Q: What does rev-vdW-DF2 give for Si adatom on freestanding monolayer 1T-SnS2 (remark: depends on the cell's size; the same atoms are lower as another defect; not checked against measurements)?
A: The formation energy when neutral (from diamond-structure Si) is 1.12 eV.

Q: What does rev-vdW-DF2 on r2SCAN+rVV10 geometries give for one B atom on free-standing monolayer h-BN with a four-atom hole (one N and its three neighbours) whose 6 rim atoms are replaced by O (remark: r2SCAN+rVV10 missed the one such barrier measured; the top is that of leaving the landing site, not of the opening itself; changing places with one of the sheet's atoms may be far easier; partly strain, at r2SCAN+rVV10's lattice constant)?
A: The barrier height for translocation through the sheet starting from where it lands is 2.38 eV, the energy of the penetration transition state with respect to the isolated atom is -0.09 eV and the E_TS for crossing the sheet vs an adatom on the pristine sheet is 0.57 eV.

Q: What does RPBE on rescaled rev-vdW-DF2 geometries give for inward diffusion of N at the Al-terminated Al3Ta(110) surface (the most weakly bound atom of an adsorbed layer of 4.3 N atoms/nm² (3 per cell), with the others left on the surface, from its most stable site up to 2.15 Å deep to that 2.15 to 5 Å deep) (remark: not checked against measurements)?
A: The overall classical barrier height (ZPE excluded) is 1.53 eV.

Q: What does r2SCAN ΔSCF on r2SCAN+rVV10 geometries give for a surface Ti atom (bonded to 5 O, and to F of the adsorbate; 2.4 Å below the adsorbate-free surface's top heavy atom) beside reacted F2 (split into 2 × F (on Ti)) on chlorinated rutile TiO2(110), with 2.6 terminal Cl and 2.6 bridging Cl per nm² (θ = 0.87 nm⁻²) (remark: its lab check passed, but had no case like this; the substrate's Ti line converged slowly; other products may be lower; less sure for a transition metal in a compound)?
A: The Ti 2p3/2 binding energy shift relative to the substrate peak is -0.07 eV, the initial-state part of BE(Ti 2p3/2) − BE(substrate Ti 2p3/2) is -0.38 eV and the relaxation contribution to the Ti 2p3/2 chemical shift with respect to the substrate peak is 0.31 eV.

Task: estimate the CCSD(T)//ωB97X-D3(BJ) result for the gas-phase dissociative electron attachment e⁻ + GeH(OMe)3 → Ge(OMe)3⁻ + H (remark: not checked against measurements).
Answer: 0 K thermochemical threshold energy 1.00 eV

Task: estimate the RPBE//rev-vdW-DF2 result for SiH3Cl(ad) → SiH2Cl(ad) + H(ad) on Co/Si-terminated CoSi(100) precovered with CO at 3.4 × 10¹⁴ cm⁻² (surface cell area 1.17 nm²).
Answer: activation energy of the reverse reaction from the separately adsorbed products 0.37 eV and apparent activation energy relative to the gas-phase reactant -0.44 eV

Q: What does r2SCAN molecular dynamics give for one impact of a neutral 15 eV Ar atom on Si(100)-(2×1), with one H on each dimer atom (incident along the normal, on a line that passes 1.92 Å from Si 1.2 Å below the top and 0.14 Å from Si 2.5 Å below the top, slab at 0 K, depths below the host's highest atom, negative above it) (remark: one trajectory, not a mean)?
A: The projectile KE after 48.3 fs is 3.31 eV, the projectile KE after 63.7 fs is 0.22 eV, the projectile KE after 147.3 fs is 0.03 eV, the projectile KE after 272.7 fs is 0.14 eV, the projectile KE after 389.3 fs is 0.65 eV and the projectile KE after 457.5 fs is 0.72 eV.

Task: estimate the DFT (r2SCAN) result for an O atom (bonded to 3 Ga; 2.19 Å from the defect) at an O vacancy with one H 2.5 Å away (charge -1; as H on metal; the missing O was bonded to 3 Ga; the metals nearest to the vacant site are Ga at 1.1 Å, Ga at 1.6 Å, Ga at 2.5 Å, Ga at 3.1 Å and Ga at 3.4 Å) in am-Ga2O3 (remark: not checked against measurements; a learned potential made the glass; metals trap two of the electrons; without the cell's charged background, about 0.2 eV higher per unit of positive charge; with the core hole its sign may differ).
Answer: O 1s binding energy shift in the initial-state approximation, relative to the O mean in the pristine film -0.02 eV and change in the atom's initial-state O 1s binding energy on introducing the defect 0.00 eV